Calculated properties

Task: estimate the r²SCAN+rVV10 result for the reaction Hf(NMe2)4 → C8H23HfN4* + H* (by C-H scission; Hf(NMe2)4 = tetrakis(dimethylamido)hafnium) at a full inhibitor layer of butanal (bound by butanal → C4H7O* + ½ H2; 6.1 per nm²), less one molecule per cell, on clean Co(0001) (1.47 nm² of surface per supercell) (remark: an unconfirmed saddle; the inhibitors move aside, over an unknown barrier; the reference layer relaxed to a lower form).
Answer: q_Bader of the reacting Co atom at the transition state 0.05 e, q_Bader of the reacting C atom at the transition state 0.55 e and q_Bader of the reacting H atom at the transition state -0.23 e